{"compound": "Ga2 S2 Se1", "space_group": "Cc", "method": "r2SCAN", "bulk over shear modulus": 1.47, "longitudinal sound speed [km/s]": 4.15, "transverse sound speed [km/s]": 2.47, "mean sound speed [km/s]": 2.74, "Debye temperature [K]": 287, "minimum lattice thermal conductivity [W/(m K)]": 0.63}
{"compound": "Ga2 Mn1 O8 Te1", "space_group": "Cmmm", "method": "r2SCAN+U", "bulk over shear modulus": 1.83, "longitudinal sound speed [km/s]": 7.57, "transverse sound speed [km/s]": 4.26, "mean sound speed [km/s]": 4.74, "Debye temperature [K]": 650, "minimum lattice thermal conductivity [W/(m K)]": 1.9}
{"compound": "SrIr3Ge2", "space_group": "P6/mmm", "method": "r2SCAN", "remark": "metallic, and in good metals electrons carry most of the heat", "bulk over shear modulus": 1.85, "longitudinal sound speed [km/s]": 4.87, "transverse sound speed [km/s]": 2.73, "mean sound speed [km/s]": 3.04, "Debye temperature [K]": 347, "minimum lattice thermal conductivity [W/(m K)]": 0.85}
{"compound": "Ca2 F6 Pd1", "space_group": "Cmce", "method": "r2SCAN", "bulk over shear modulus": 2.27, "longitudinal sound speed [km/s]": 5.75, "transverse sound speed [km/s]": 3.03, "mean sound speed [km/s]": 3.39, "Debye temperature [K]": 424, "minimum lattice thermal conductivity [W/(m K)]": 1.2}
{"compound": "iron vanadate", "space_group": "Cmcm", "method": "r2SCAN+U", "bulk over shear modulus": 1.78, "longitudinal sound speed [km/s]": 6.67, "transverse sound speed [km/s]": 3.78, "mean sound speed [km/s]": 4.20, "Debye temperature [K]": 547, "minimum lattice thermal conductivity [W/(m K)]": 1.5}
{"compound": "C8H24Cu5N34", "space_group": "P-1", "method": "r2SCAN+rVV10", "bulk over shear modulus": 2.31, "longitudinal sound speed [km/s]": 3.50, "transverse sound speed [km/s]": 1.84, "mean sound speed [km/s]": 2.05, "Debye temperature [K]": 284, "minimum lattice thermal conductivity [W/(m K)]": 0.86}
{"compound": "changchengite (BiIrS)", "method": "r2SCAN", "bulk over shear modulus": 1.68, "longitudinal sound speed [km/s]": 4.50, "transverse sound speed [km/s]": 2.59, "mean sound speed [km/s]": 2.88, "Debye temperature [K]": 317, "minimum lattice thermal conductivity [W/(m K)]": 0.74}
{"compound": "Ga1 O3 V1", "space_group": "Cmcm", "method": "r2SCAN+U", "bulk over shear modulus": 2.21, "longitudinal sound speed [km/s]": 7.70, "transverse sound speed [km/s]": 4.09, "mean sound speed [km/s]": 4.57, "Debye temperature [K]": 630, "minimum lattice thermal conductivity [W/(m K)]": 1.9}
{"compound": "C10H10BaO8S2", "space_group": "C2/c", "method": "r2SCAN+rVV10", "bulk over shear modulus": 2.67, "longitudinal sound speed [km/s]": 4.17, "transverse sound speed [km/s]": 2.08, "mean sound speed [km/s]": 2.34, "Debye temperature [K]": 319, "minimum lattice thermal conductivity [W/(m K)]": 0.98}
{"compound": "germanium monosulfide", "space_group": "I4/m", "method": "r2SCAN+rVV10", "bulk over shear modulus": 2.04, "longitudinal sound speed [km/s]": 3.24, "transverse sound speed [km/s]": 1.76, "mean sound speed [km/s]": 1.97, "Debye temperature [K]": 201, "minimum lattice thermal conductivity [W/(m K)]": 0.45}
{"compound": "CdSeO3", "space_group": "Pnma", "method": "r2SCAN", "bulk over shear modulus": 2.62, "longitudinal sound speed [km/s]": 4.67, "transverse sound speed [km/s]": 2.35, "mean sound speed [km/s]": 2.63, "Debye temperature [K]": 328, "minimum lattice thermal conductivity [W/(m K)]": 0.91}
{"compound": "CH5PO3N2", "space_group": "P-1", "method": "r2SCAN+rVV10", "bulk over shear modulus": 1.77, "longitudinal sound speed [km/s]": 4.79, "transverse sound speed [km/s]": 2.72, "mean sound speed [km/s]": 3.02, "Debye temperature [K]": 439, "minimum lattice thermal conductivity [W/(m K)]": 1.4}
{"compound": "V5Mn4Pd", "space_group": "P4/mmm", "method": "r2SCAN", "remark": "metallic, and in good metals electrons carry most of the heat", "bulk over shear modulus": 1.52, "longitudinal sound speed [km/s]": 5.15, "transverse sound speed [km/s]": 3.05, "mean sound speed [km/s]": 3.38, "Debye temperature [K]": 422, "minimum lattice thermal conductivity [W/(m K)]": 1.1}
{"compound": "MgNiGa6", "space_group": "R-3m", "method": "r2SCAN", "remark": "metallic, and in good metals electrons carry most of the heat", "bulk over shear modulus": 2.59, "longitudinal sound speed [km/s]": 4.20, "transverse sound speed [km/s]": 2.12, "mean sound speed [km/s]": 2.38, "Debye temperature [K]": 271, "minimum lattice thermal conductivity [W/(m K)]": 0.69}
{"compound": "Ba4 Cu2 O7", "space_group": "P21/c", "method": "r2SCAN", "bulk over shear modulus": 2.10, "longitudinal sound speed [km/s]": 4.83, "transverse sound speed [km/s]": 2.60, "mean sound speed [km/s]": 2.91, "Debye temperature [K]": 343, "minimum lattice thermal conductivity [W/(m K)]": 0.88}
{"compound": "RbVOF3", "space_group": "Pbam", "method": "r2SCAN+U", "bulk over shear modulus": 1.77, "longitudinal sound speed [km/s]": 4.23, "transverse sound speed [km/s]": 2.40, "mean sound speed [km/s]": 2.67, "Debye temperature [K]": 315, "minimum lattice thermal conductivity [W/(m K)]": 0.79}
{"compound": "Sc5RuIr4", "space_group": "P4/mmm", "method": "r2SCAN", "remark": "metallic, and in good metals electrons carry most of the heat", "bulk over shear modulus": 2.06, "longitudinal sound speed [km/s]": 5.12, "transverse sound speed [km/s]": 2.78, "mean sound speed [km/s]": 3.11, "Debye temperature [K]": 363, "minimum lattice thermal conductivity [W/(m K)]": 0.92}
{"compound": "Bi2 S1 Se2", "space_group": "R-3m", "method": "r2SCAN+rVV10", "bulk over shear modulus": 1.64, "longitudinal sound speed [km/s]": 2.94, "transverse sound speed [km/s]": 1.70, "mean sound speed [km/s]": 1.89, "Debye temperature [K]": 185, "minimum lattice thermal conductivity [W/(m K)]": 0.38}
{"compound": "La3 Sb1 Te2", "space_group": "C2/c", "method": "r2SCAN+rVV10", "remark": "metallic, and in good metals electrons carry most of the heat", "bulk over shear modulus": 1.95, "longitudinal sound speed [km/s]": 3.94, "transverse sound speed [km/s]": 2.17, "mean sound speed [km/s]": 2.42, "Debye temperature [K]": 222, "minimum lattice thermal conductivity [W/(m K)]": 0.44}
{"compound": "Cu2C4N2H4SI2", "space_group": "P-1", "method": "r2SCAN+rVV10", "bulk over shear modulus": 2.19, "longitudinal sound speed [km/s]": 2.83, "transverse sound speed [km/s]": 1.51, "mean sound speed [km/s]": 1.69, "Debye temperature [K]": 204, "minimum lattice thermal conductivity [W/(m K)]": 0.54}
{"compound": "nickel germanide", "space_group": "P63/mmc", "method": "r2SCAN", "remark": "metallic, and in good metals electrons carry most of the heat", "bulk over shear modulus": 2.73, "longitudinal sound speed [km/s]": 5.39, "transverse sound speed [km/s]": 2.68, "mean sound speed [km/s]": 3.00, "Debye temperature [K]": 373, "minimum lattice thermal conductivity [W/(m K)]": 1.0}
{"compound": "Cd3 S2 Te1", "space_group": "Fdd2", "method": "r2SCAN+rVV10", "bulk over shear modulus": 3.59, "longitudinal sound speed [km/s]": 3.78, "transverse sound speed [km/s]": 1.70, "mean sound speed [km/s]": 1.92, "Debye temperature [K]": 188, "minimum lattice thermal conductivity [W/(m K)]": 0.43}
{"compound": "B1 O1 S1", "space_group": "P1", "method": "r2SCAN+rVV10", "bulk over shear modulus": 1.99, "longitudinal sound speed [km/s]": 5.18, "transverse sound speed [km/s]": 2.84, "mean sound speed [km/s]": 3.17, "Debye temperature [K]": 385, "minimum lattice thermal conductivity [W/(m K)]": 1.0}
{"compound": "Al3 Pd1 Si2 Sr3", "space_group": "P-62m", "method": "r2SCAN", "remark": "metallic, and in good metals electrons carry most of the heat", "bulk over shear modulus": 1.58, "longitudinal sound speed [km/s]": 5.21, "transverse sound speed [km/s]": 3.05, "mean sound speed [km/s]": 3.38, "Debye temperature [K]": 356, "minimum lattice thermal conductivity [W/(m K)]": 0.79}